First-principles data

Calculations on Ca2Pt7Si12 (P-3) with r²SCAN yield a mean Bader charge (Ca) of 1.42 e, a mean Bader charge (Pt) of -1.80 e and a mean Bader charge (Si) of 0.81 e. Calculations on AgZnRuF6 (P-31c) with r²SCAN yield a mean Bader charge (Ag) of 0.85 e, a mean Bader charge (Zn) of 1.51 e, a mean Bader charge (Ru) of 1.79 e and a mean Bader charge (F) of -0.69 e. With r²SCAN, we obtain for Sr2MgZn4Sn3 (P-4m2) a mean Bader charge (Sr) of 1.38 e, a mean Bader charge (Mg) of 1.39 e, a mean Bader charge (Zn) of -0.44 e and a mean Bader charge (Sn) of -0.80 e. With r²SCAN, we obtain for MgPd5In4 (P4/mmm) a mean Bader charge (Mg) of 1.59 e, a mean Bader charge (Pd) of -0.80 e and a mean Bader charge (In) of 0.60 e. With r²SCAN, we obtain for SrRh (P6_3/mmc) a mean Bader charge (Sr) of 1.29 e and a mean Bader charge (Rh) of -1.29 e. Calculations on Tl2ThCl6 (P2_1/c) with r2SCAN+rVV10 yield a mean Bader charge (Tl) of 0.77 e, a mean Bader charge (Th) of 2.59 e and a mean Bader charge (Cl) of -0.69 e. With r²SCAN, we obtain for Ni2PdGa2 (P4/mbm) a mean Bader charge (Ni) of -0.22 e, a mean Bader charge (Pd) of -0.30 e and a mean Bader charge (Ga) of 0.37 e. With r2SCAN+U, we obtain for Sr2CuO2(CO3) (I4/m) a mean Bader charge (Sr) of 1.63 e, a mean Bader charge (Cu) of 1.10 e, a mean Bader charge (C) of 2.36 e and a mean Bader charge (O) of -1.34 e. Calculations on SrCaCu4 (Immm) with r²SCAN yield a mean Bader charge (Sr) of 1.33 e, a mean Bader charge (Ca) of 1.39 e and a mean Bader charge (Cu) of -0.68 e. With r²SCAN, we obtain for TaMoZn4 (F-43m) a mean Bader charge (Ta) of 0.88 e, a mean Bader charge (Mo) of 0.06 e and a mean Bader charge (Zn) of -0.23 e. Calculations on AuGeSiP3 (Cm) with r²SCAN yield a mean Bader charge (Au) of -0.18 e, a mean Bader charge (Ge) of 0.75 e, a mean Bader charge (Si) of 2.01 e and a mean Bader charge (P) of -0.86 e. With r²SCAN, we obtain for Y2Zn3Ga4Al (P-4m2) a mean Bader charge (Y) of 1.64 e, a mean Bader charge (Zn) of -0.39 e, a mean Bader charge (Ga) of -0.84 e and a mean Bader charge (Al) of 1.27 e. Calculations on Ba5Nb2O10 (Cmc2_1) with r²SCAN yield a mean Bader charge (Ba) of 1.57 e, a mean Bader charge (Nb) of 2.77 e and a mean Bader charge (O) of -1.34 e. With r2SCAN+rVV10, we obtain for NaScCl4 (Pbcn) a mean Bader charge (Na) of 0.89 e, a mean Bader charge (Sc) of 2.02 e and a mean Bader charge (Cl) of -0.73 e. With r²SCAN, we obtain for VNi12Al3 (P4/mmm) a mean Bader charge (V) of 1.17 e, a mean Bader charge (Ni) of -0.61 e and a mean Bader charge (Al) of 2.04 e. Calculations on Mg8ZnN6 (P6_3/mcm) with r²SCAN yield a mean Bader charge (Mg) of 1.66 e, a mean Bader charge (Zn) of 0.90 e and a mean Bader charge (N) of -2.37 e. With r²SCAN, we obtain for KBi(SO4)Cl2 (P2_12_12_1) a mean Bader charge (K) of 0.90 e, a mean Bader charge (Bi) of 1.95 e, a mean Bader charge (S) of 4.05 e, a mean Bader charge (Cl) of -0.63 e and a mean Bader charge (O) of -1.41 e. With r²SCAN, we obtain for BaRh2Zn (Pmmn) a mean Bader charge (Ba) of 1.24 e, a mean Bader charge (Rh) of -0.68 e and a mean Bader charge (Zn) of 0.11 e. Calculations on Pd4Cu4Au3 (Immm) with r²SCAN yield a mean Bader charge (Pd) of -0.12 e, a mean Bader charge (Cu) of 0.28 e and a mean Bader charge (Au) of -0.22 e. Calculations on Ca12MgZn6 (Im-3) with r²SCAN yield a mean Bader charge (Ca) of 1.19 e, a mean Bader charge (Mg) of -3.24 e and a mean Bader charge (Zn) of -1.85 e. With r²SCAN, we obtain for Ti2Pd3Zn (P4mm) a mean Bader charge (Ti) of 1.51 e, a mean Bader charge (Pd) of -0.96 e and a mean Bader charge (Zn) of -0.14 e. Calculations on Ba2GeTe2F2 (P-4m2) with r2SCAN+rVV10 yield a mean Bader charge (Ba) of 1.56 e, a mean Bader charge (Ge) of 0.45 e, a mean Bader charge (Te) of -0.92 e and a mean Bader charge (F) of -0.86 e. With r²SCAN, we obtain for BaGa2As2O7 (R32) a mean Bader charge (Ba) of 1.71 e, a mean Bader charge (Ga) of 1.96 e, a mean Bader charge (As) of 1.76 e and a mean Bader charge (O) of -1.31 e. Calculations on Tl3LaAc2Te6 (C2/m) with r2SCAN+rVV10 yield a mean Bader charge (Tl) of 0.49 e, a mean Bader charge (La) of 1.74 e, a mean Bader charge (Ac) of 1.89 e and a mean Bader charge (Te) of -1.17 e.